{"compound": "Ag1 Mg6 Pd2", "space_group": "P-3m1, no. 164", "method": "DFT (r2SCAN)", "Bader partial charge averaged over Mg sites [e]": 1.44, "Bader partial charge averaged over Pd sites [e]": -3.48, "Bader partial charge averaged over Ag sites [e]": -1.67}
{"compound": "Ba4SnAt4", "space_group": "C2/m", "method": "r²SCAN+rVV10", "At 6p electron count per atom (filled states)": 5.7, "DOS-weighted average of E − E_VBM over occupied At 6p states [eV]": -3.93}